According to HSE06, Sr$_{3}$MnN$_{3}$ (No. 176) (ferromagnetically ordered) has a theoretical band gap E$_{g}$ of 0.00 eV. According to HSE12, BaCaAl$_{4}$O$_{8}$ (No. 6) (-0.75% (100) biaxial strain) has a theoretical band gap E$_{g}$ of 6.55 eV. At the mBJ level, C$_{2}$H$_{8}$Cl$_{2}$N$_{4}$O$_{2}$Zn (No. 2) shows a theoretical band gap E$_{g}$ of 7.31 eV. At the LAK level, Cs2Ba2PAs (P4mm) shows a theoretical band gap E$_{g}$ of 1.36 eV. At the DD-RSH-CAM level, SrCaMg4O6 (C2/m) (+1.5% biaxial strain in the (001) plane) shows a theoretical band gap E$_{g}$ of 6.39 eV. According to OFR2, Ba$_{2}$SrRu$_{3}$O$_{9}$ (No. 166) has a theoretical band gap E$_{g}$ of 0.00 eV. According to HSE06, PtTi$_{2}$Se$_{2}$Te$_{4}$ (No. 187) has a theoretical band gap E$_{g}$ of 0.00 eV. According to HSE06+D3, Ga$_{2}$TeS (No. 156) (P3m1-ordered, unlike-pair fraction 17%) has a theoretical band gap E$_{g}$ of 0.77 eV. At the HSE03 level, Na$_{3}$TaF$_{8}$ (No. 15) (under 8 GPa pressure) shows a theoretical band gap E$_{g}$ of 6.96 eV. At the r2SCAN level, CeSi$_{2}$ (No. 141) shows a theoretical band gap E$_{g}$ of 0.00 eV. Measurements on it find a band gap of 0 eV (ThSi2 type, a metal, no gap). According to HSE06+D3, Mg3Sn2ZnO6 (P4mm) has a theoretical band gap E$_{g}$ of 2.41 eV. At the rVV10 level, C$_{6}$H$_{14}$N$_{4}$O$_{6}$ (No. 14) (+3% (100) biaxial strain) shows a theoretical band gap E$_{g}$ of 2.96 eV. According to TM, AlN (applied [1$\bar{1}$00]–[11$\bar{2}$0] shear of +1.5%) has a theoretical band gap E$_{g}$ of 4.29 eV. When unstrained AlN (wurtzite, P63mc) is measured, the band gap is 6.2 eV (298 K). According to HISS, C$_{16}$H$_{8}$Br$_{8}$GaS$_{4}$Se$_{8}$ (No. 15) has a theoretical band gap E$_{g}$ of 0.00 eV. At the rev-vdW-DF2 level, PbSiC$_{2}$ (No. 25) (under 2 GPa pressure) shows a theoretical band gap E$_{g}$ of 0.00 eV. At the HSE06 level, Sc$_{4}$ZrFe$_{5}$ (No. 123) (under 4 GPa pressure) (remark: doubtful) shows a theoretical band gap E$_{g}$ of 0.00 eV.